formula & symmetry & system & theory & remark & result \\
\hline
TiCoAl & Cmcm & - & HSE06 & - & DOS near E$_{F}$ (about ±0.2 eV) 0.267 states/eV per atom \\
Ni$_{4}$Cu$_{5}$ (100) & I4/mmm, tetragonal & 11.2 Å thin film & HSE06 & doubtful: the cells may be in different spin or electronic states, so their differences needn't come from the stated change & DOS near E$_{F}$ (about ±0.2 eV) 0.239 states/eV per atom; spin polarisation of the electronic states near the Fermi level -15.75 %; largest single-site spin moment (m$_{max}$) 0.938 μB \\
Mo$_{3}$IrPt$_{2}$ (100) & P2/m, monoclinic & 4.9 Å thin film & PBEsol & - & DOS near E$_{F}$ (about ±0.2 eV) 0.827 states/eV per atom \\
CaLaCuGa (110) & F$\bar{4}$3m, cubic & 10.2 Å thin film & LDA & - & DOS near E$_{F}$ (about ±0.2 eV) 0.633 states/eV per atom \\
Sc$_{4}$AgZn$_{5}$ (110) & P4/mmm, tetragonal & 4.6 Å thin film & r2SCAN & - & DOS near E$_{F}$ (about ±0.2 eV) 0.970 states/eV per atom \\
Pd$_{2}$Cu$_{7}$ (11$\bar{2}$0) & P$\bar{3}$1m, trigonal & 6.8 Å thin film & HSE06 & - & DOS near E$_{F}$ (about ±0.2 eV) 0.283 states/eV per atom \\
SrCuP & P$\bar{6}$m2, hexagonal & - & PBEsol & - & DOS near E$_{F}$ (about ±0.2 eV) 0.266 states/eV per atom; average v$_{F}$ 3.407 10⁵ m/s; isotropic shear modulus μ (Hill approximation) 48.94 GPa; Hill Young's modulus E$_{H}$ 120.5 GPa; second-order elastic constant C$_{11}$ 165.6 GPa; second-order elastic constant C$_{12}$ 48.65 GPa \\
PtPdSi4 & R-3m & - & HSE06 & - & DOS near E$_{F}$ (about ±0.2 eV) 0.251 states/eV per atom \\
AgAl (100) & P4/mmm, tetragonal & 12.8 Å thin film & rMS-RPBEl & - & DOS near E$_{F}$ (about ±0.2 eV) 0.318 states/eV per atom \\
Pt2Pd7 & P-62m & (10-10) surface, 6.6 Å film & HISS & - & DOS near E$_{F}$ (about ±0.2 eV) 0.947 states/eV per atom \\
TaRu$_{2}$Ge (100) & I4/mmm, tetragonal & 6.2 Å thin film & HSE06 & - & DOS near E$_{F}$ (about ±0.2 eV) 0.675 states/eV per atom \\
Mo2CrRuN4 & P3m1 & (11-20) surface, 7.0 Å film & LDA & - & DOS near E$_{F}$ (about ±0.2 eV) 0.615 states/eV per atom \\
Ti$_{3}$Rh$_{2}$Pd (110) & P4/mmm, tetragonal & 6.1 Å thin film & PBEsol & - & DOS near E$_{F}$ (about ±0.2 eV) 1.130 states/eV per atom \\
Zr$_{3}$PtNi$_{2}$Zn$_{3}$ & P$\bar{6}$2m, hexagonal & - & r2SCAN & - & DOS near E$_{F}$ (about ±0.2 eV) 0.661 states/eV per atom \\
TbScGe & - & (001) film, about 8 Å thick, with Lu for the outermost Tb & PBEsol & doubtful & DOS near E$_{F}$ (about ±0.2 eV) 1.381 states/eV per atom \\
TiSiNbGe3 & C2 & (100) surface, 6.4 Å film & r2SCAN & - & DOS near E$_{F}$ (about ±0.2 eV) 0.502 states/eV per atom \\